{"compound": "Ga3K", "space_group": "F222", "system": "Pb(Ga) center (6-fold site), substitution level 1/18", "method": "DFT (r2SCAN)", "lattice constant a [Å]": 8.952, "lattice constant b [Å]": 9.026, "lattice constant c [Å]": 14.77, "mean distance from the doped site to its 6 nearest neighbours [Å]": 2.926, "change in volume per atom [%]": 4.219}
{"compound": "VBa3O5", "space_group": "I4/mcm", "system": "Sr(Ba) center (10-fold site), substitution level 1/12", "method": "SCAN+rVV10", "calculated widest gap near the Fermi level [eV]": 1.667, "calculated gap between filled and empty levels [eV]": 0.395}
{"compound": "Si4C3Ge", "space_group": "Pmn21", "system": "As(C) center (site 1 of 3), substitution level 1/12", "method": "DFT (r2SCAN)", "substitution energy [eV]": 2.66}
{"compound": "MoNbN (110) surface", "space_group": "P4/nmm", "system": "8.7-Å-thick slab", "method": "DFT-PBEsol", "work function [eV]": 3.93}
{"compound": "Rh2PdZn9", "space_group": "P4/mmm", "system": "neutral Pd vacancy, 48-atom cell", "method": "DFT-PBEsol", "density of states within about 0.4 eV of the Fermi level [states/eV per atom]": 0.363}
{"compound": "Ba2P7I", "space_group": "P21/m", "system": "neutral Ba vacancy (next to 1 I and 10 P), 40-atom cell, from the pure elements", "method": "DFT (r2SCAN)", "defect formation energy [eV]": 6.19}
{"compound": "MoTe2", "space_group": "P-6m2", "system": "ultrathin sheet, 4L", "method": "hybrid DFT (HSE06)", "remark": "doubtful", "mean electron mass [electron masses]": 0.46}
{"compound": "IrF4 (100) surface", "space_group": "Fdd2", "system": "11.7-Å-thick slab", "method": "hybrid DFT (HSE06)", "ionization potential [eV]": 7.61}
{"compound": "Al3GaInP5", "space_group": "Imm2", "method": "SCAN+rVV10", "remark": "doubtful: it includes the strain energy of another functional's geometry", "energy of formation [eV per atom]": -0.58}
{"compound": "CoTi2", "space_group": "I4/mcm", "method": "MS-PBEl", "density of states within about 0.4 eV of the Fermi level [states/eV per atom]": 1.204}
{"compound": "LiLa2FeO6", "space_group": "R-3", "system": "W substituting for Fe, 1 in 4", "method": "DFT (r2SCAN)", "remark": "not the ground state; doubtful: the run may have ended in a false, metastable or unconverged electronic or spin state", "largest spin moment on one atom [μB]": 2.225}
{"compound": "CdPb2SeTe2 (110) surface", "space_group": "C2/m", "system": "4.2-Å-thick slab", "method": "TM", "ionization potential [eV]": 4.85}